{"compound": "non-crystalline ZrSiO4", "system": "one Ne atom, at one cell's lowest site, centred 2.82 Å from the nearest atom of the undisturbed glass, closest contact Ne to O 2.83 Å, at rest", "method": "r²SCAN+rVV10", "remark": "a learned potential made the glass", "harmonic wavenumber of the guest with the glass held still (highest mode) [cm-1]": 100, "harmonic wavenumber of the guest with the glass held still (2nd highest mode) [cm-1]": 80, "harmonic wavenumber of the guest with the glass held still (3rd highest mode) [cm-1]": 50}
{"compound": "amorphous Sc2O3", "system": "one Kr atom, at one cell's lowest site, centred 2.29 Å from the nearest atom of the undisturbed glass, closest contact Kr to Sc 2.64 Å, at rest", "method": "r²SCAN+rVV10", "remark": "a learned potential made the glass; bonds of the glass change", "harmonic wavenumber of the guest with the glass held still (highest mode) [cm-1]": 190, "harmonic wavenumber of the guest with the glass held still (2nd highest mode) [cm-1]": 150, "harmonic wavenumber of the guest with the glass held still (3rd highest mode) [cm-1]": 120}
{"compound": "non-crystalline Na2Si2O5", "system": "one He atom, at one cell's bottleneck, in a ring of 4 Na, 1 Si and 5 O atoms, centred 1.21 Å from the nearest atom of the undisturbed glass, closest contact He to Na 1.92 Å, at the transition state", "method": "r²SCAN+rVV10", "remark": "a learned potential made the glass; bonds of the glass change", "harmonic wavenumber of the guest with the glass held still (highest mode) [cm-1]": 630, "harmonic wavenumber of the guest with the glass held still (2nd highest mode) [cm-1]": 210}
{"compound": "non-crystalline GeS2", "system": "one triplet O2 molecule, at one cell's bottleneck, centred 2.42 Å from the nearest atom of the undisturbed glass, closest contact O to S 2.88 Å, at the transition state", "method": "r²SCAN+rVV10", "remark": "a learned potential made the glass; the search can miss sites where the gas takes an electron or reacts; one of the path's saddles is unconfirmed, so the barrier may be too low", "harmonic wavenumber of the guest with the glass held still (highest mode) [cm-1]": 1600, "harmonic wavenumber of the guest with the glass held still (2nd highest mode) [cm-1]": 170, "harmonic wavenumber of the guest with the glass held still (3rd highest mode) [cm-1]": 150, "harmonic wavenumber of the guest with the glass held still (4th highest mode) [cm-1]": 140, "harmonic wavenumber of the guest with the glass held still (5th highest mode) [cm-1]": 140}
{"compound": "silicon-rich a-SiN:H ([H] = 13 at.%, cell composition Si52N56H16)", "system": "one NH3 molecule, at one cell's bottleneck, in a ring of 8 Si and 7 N atoms, centred 1.47 Å from the nearest atom of the undisturbed glass, closest contact H to H 1.57 Å, at the transition state", "method": "r²SCAN+rVV10", "remark": "the glass is a bond-switching model; for the intact gas, which may also react with the glass; one of the path's saddles is unconfirmed, so the barrier may be too low; a lower path may be missing", "harmonic wavenumber of the guest with the glass held still (7th highest mode) [cm-1]": 650, "harmonic wavenumber of the guest with the glass held still (8th highest mode) [cm-1]": 540, "harmonic wavenumber of the guest with the glass held still (9th highest mode) [cm-1]": 470, "harmonic wavenumber of the guest with the glass held still (10th highest mode) [cm-1]": 370, "harmonic wavenumber of the guest with the glass held still (11th highest mode) [cm-1]": 350}
{"compound": "amorphous SiO_x network with stoichiometry x = 1.75 (represented by Si40O70)", "system": "one NH3 molecule, at one cell's lowest site, centred 2.49 Å from the nearest atom of the undisturbed glass, closest contact H to O 2.21 Å, at rest", "method": "r²SCAN+rVV10", "remark": "the glass is a bond-switching model", "harmonic wavenumber of the guest with the glass held still (7th highest mode) [cm-1]": 580, "harmonic wavenumber of the guest with the glass held still (8th highest mode) [cm-1]": 560, "harmonic wavenumber of the guest with the glass held still (9th highest mode) [cm-1]": 250, "harmonic wavenumber of the guest with the glass held still (10th highest mode) [cm-1]": 230, "harmonic wavenumber of the guest with the glass held still (11th highest mode) [cm-1]": 210, "harmonic wavenumber of the guest with the glass held still (12th highest mode) [cm-1]": 160}
{"compound": "non-crystalline Hf2Si2O5N2", "system": "one He atom, at one cell's lowest site, centred 2.75 Å from the nearest atom of the undisturbed glass, closest contact He to O 2.76 Å, at rest", "method": "r²SCAN+rVV10", "remark": "a learned potential made the glass", "harmonic wavenumber of the guest with the glass held still (highest mode) [cm-1]": 190, "harmonic wavenumber of the guest with the glass held still (2nd highest mode) [cm-1]": 140, "harmonic wavenumber of the guest with the glass held still (3rd highest mode) [cm-1]": 80}
{"compound": "amorphous As2Se3", "system": "one NO molecule, at one cell's bottleneck, centred 2.4 Å from the nearest atom of the undisturbed glass, closest contact N to Se 2.61 Å, at the transition state", "method": "r²SCAN+rVV10", "remark": "a learned potential made the glass; the search can miss sites where the gas takes an electron or reacts", "harmonic wavenumber of the guest with the glass held still (highest mode) [cm-1]": 1760, "harmonic wavenumber of the guest with the glass held still (2nd highest mode) [cm-1]": 270, "harmonic wavenumber of the guest with the glass held still (3rd highest mode) [cm-1]": 230, "harmonic wavenumber of the guest with the glass held still (4th highest mode) [cm-1]": 180, "harmonic wavenumber of the guest with the glass held still (5th highest mode) [cm-1]": 140}
{"compound": "non-crystalline GeSe2", "system": "one triplet O2 molecule, at one cell's bottleneck, centred 2.47 Å from the nearest atom of the undisturbed glass, closest contact O to Se 3.01 Å, at the transition state", "method": "r²SCAN+rVV10", "remark": "a learned potential made the glass; the search can miss sites where the gas takes an electron or reacts; the top is approximate, as no saddle converged", "harmonic wavenumber of the guest with the glass held still (highest mode) [cm-1]": 1540, "harmonic wavenumber of the guest with the glass held still (2nd highest mode) [cm-1]": 170, "harmonic wavenumber of the guest with the glass held still (3rd highest mode) [cm-1]": 140, "harmonic wavenumber of the guest with the glass held still (4th highest mode) [cm-1]": 100, "harmonic wavenumber of the guest with the glass held still (5th highest mode) [cm-1]": 80}
{"compound": "non-crystalline TiSi2O6", "system": "one CH4 molecule, at one cell's bottleneck, in a ring of 2 Ti, 5 Si and 7 O atoms, centred 1.8 Å from the nearest atom of the undisturbed glass, closest contact H to O 1.99 Å, at the transition state", "method": "r²SCAN+rVV10", "remark": "a learned potential made the glass; bonds of the glass change; a lower path may be missing", "harmonic wavenumber of the guest with the glass held still (highest mode) [cm-1]": 3360, "harmonic wavenumber of the guest with the glass held still (2nd highest mode) [cm-1]": 3160, "harmonic wavenumber of the guest with the glass held still (3rd highest mode) [cm-1]": 3120, "harmonic wavenumber of the guest with the glass held still (4th highest mode) [cm-1]": 2990, "harmonic wavenumber of the guest with the glass held still (5th highest mode) [cm-1]": 1590, "harmonic wavenumber of the guest with the glass held still (6th highest mode) [cm-1]": 1520}
{"compound": "non-crystalline Nb2O5", "system": "one Kr atom, at one cell's lowest site, centred 2.6 Å from the nearest atom of the undisturbed glass, closest contact Kr to O 2.81 Å, at rest", "method": "r²SCAN+rVV10", "remark": "a learned potential made the glass", "harmonic wavenumber of the guest with the glass held still (highest mode) [cm-1]": 140, "harmonic wavenumber of the guest with the glass held still (2nd highest mode) [cm-1]": 100, "harmonic wavenumber of the guest with the glass held still (3rd highest mode) [cm-1]": 90}
{"compound": "non-crystalline Ta3N5", "system": "one He atom, at one cell's lowest site, centred 2.39 Å from the nearest atom of the undisturbed glass, closest contact He to N 2.46 Å, at rest", "method": "r²SCAN+rVV10", "remark": "a learned potential made the glass; bonds of the glass change; counted from a lower form of the glass", "harmonic wavenumber of the guest with the glass held still (highest mode) [cm-1]": 390, "harmonic wavenumber of the guest with the glass held still (2nd highest mode) [cm-1]": 330, "harmonic wavenumber of the guest with the glass held still (3rd highest mode) [cm-1]": 240}
{"compound": "amorphous HfAl2O5", "system": "one N2 molecule, at one cell's lowest site, centred 0.73 Å from the nearest atom of the undisturbed glass, closest contact N to Hf 2.30 Å, at rest", "method": "r²SCAN+rVV10", "remark": "a learned potential made the glass; bonds of the glass change; for the intact gas, which may also react with the glass; counted from a lower form of the glass", "harmonic wavenumber of the guest with the glass held still (highest mode) [cm-1]": 2470, "harmonic wavenumber of the guest with the glass held still (2nd highest mode) [cm-1]": 360, "harmonic wavenumber of the guest with the glass held still (3rd highest mode) [cm-1]": 330, "harmonic wavenumber of the guest with the glass held still (4th highest mode) [cm-1]": 270, "harmonic wavenumber of the guest with the glass held still (5th highest mode) [cm-1]": 240, "harmonic wavenumber of the guest with the glass held still (6th highest mode) [cm-1]": 190}
{"compound": "non-crystalline Ta2O5", "system": "one Ne atom, at one cell's bottleneck, in a ring of 5 Ta and 5 O atoms, centred 1.5 Å from the nearest atom of the undisturbed glass, closest contact Ne to O 2.29 Å, at the transition state", "method": "r²SCAN+rVV10", "remark": "a learned potential made the glass; the top is approximate, as no saddle converged", "harmonic wavenumber of the guest with the glass held still (highest mode) [cm-1]": 340, "harmonic wavenumber of the guest with the glass held still (2nd highest mode) [cm-1]": 230}
{"compound": "non-crystalline SnO2", "system": "one N2 molecule, at one cell's lowest site, centred 1.36 Å from the nearest atom of the undisturbed glass, closest contact N to O 2.38 Å, at rest", "method": "r²SCAN+rVV10", "remark": "a learned potential made the glass; bonds of the glass change; for the intact gas, which may also react with the glass", "harmonic wavenumber of the guest with the glass held still (highest mode) [cm-1]": 2450, "harmonic wavenumber of the guest with the glass held still (2nd highest mode) [cm-1]": 350, "harmonic wavenumber of the guest with the glass held still (3rd highest mode) [cm-1]": 280, "harmonic wavenumber of the guest with the glass held still (4th highest mode) [cm-1]": 240, "harmonic wavenumber of the guest with the glass held still (5th highest mode) [cm-1]": 170, "harmonic wavenumber of the guest with the glass held still (6th highest mode) [cm-1]": 120}
{"compound": "non-crystalline MgSiO3", "system": "one Kr atom, at one cell's lowest site, centred 2.23 Å from the nearest atom of the undisturbed glass, closest contact Kr to O 2.92 Å, at rest", "method": "r²SCAN+rVV10", "remark": "a learned potential made the glass; bonds of the glass change", "harmonic wavenumber of the guest with the glass held still (highest mode) [cm-1]": 120, "harmonic wavenumber of the guest with the glass held still (2nd highest mode) [cm-1]": 100, "harmonic wavenumber of the guest with the glass held still (3rd highest mode) [cm-1]": 50}
{"compound": "non-crystalline La2Si2O7", "system": "one H2O molecule, at one cell's bottleneck, in a ring of 2 La, 3 Si and 5 O atoms, centred 1.29 Å from the nearest atom of the undisturbed glass, closest contact H to O 1.82 Å, at the transition state", "method": "r²SCAN+rVV10", "remark": "a learned potential made the glass; bonds of the glass change; for the intact gas, which may also react with the glass; a lower path may be missing", "harmonic wavenumber of the guest with the glass held still (highest mode) [cm-1]": 3680, "harmonic wavenumber of the guest with the glass held still (2nd highest mode) [cm-1]": 3370, "harmonic wavenumber of the guest with the glass held still (3rd highest mode) [cm-1]": 1620, "harmonic wavenumber of the guest with the glass held still (4th highest mode) [cm-1]": 730, "harmonic wavenumber of the guest with the glass held still (5th highest mode) [cm-1]": 590, "harmonic wavenumber of the guest with the glass held still (6th highest mode) [cm-1]": 460}
{"compound": "non-crystalline Y2Si2O7", "system": "one He atom, at one cell's lowest site, centred 2.57 Å from the nearest atom of the undisturbed glass, closest contact He to O 2.60 Å, at rest", "method": "r²SCAN+rVV10", "remark": "a learned potential made the glass", "harmonic wavenumber of the guest with the glass held still (highest mode) [cm-1]": 240, "harmonic wavenumber of the guest with the glass held still (2nd highest mode) [cm-1]": 220}
{"compound": "non-crystalline LaAlO3", "system": "one Kr atom, at one cell's lowest site, centred 1.92 Å from the nearest atom of the undisturbed glass, closest contact Kr to O 2.87 Å, at rest", "method": "r²SCAN+rVV10", "remark": "a learned potential made the glass; bonds of the glass change", "harmonic wavenumber of the guest with the glass held still (highest mode) [cm-1]": 120, "harmonic wavenumber of the guest with the glass held still (2nd highest mode) [cm-1]": 110, "harmonic wavenumber of the guest with the glass held still (3rd highest mode) [cm-1]": 70}
{"compound": "borosilicate glass with four B to 15 Si (modelled as Si30B8O72)", "system": "one CO2 molecule, at one cell's bottleneck, in a ring of 9 Si, 1 B and 10 O atoms, centred 1.81 Å from the nearest atom of the undisturbed glass, closest contact C to O 2.49 Å, at the transition state", "method": "r²SCAN+rVV10", "remark": "the glass is a bond-switching model", "harmonic wavenumber of the guest with the glass held still (7th highest mode) [cm-1]": 140, "harmonic wavenumber of the guest with the glass held still (8th highest mode) [cm-1]": 110}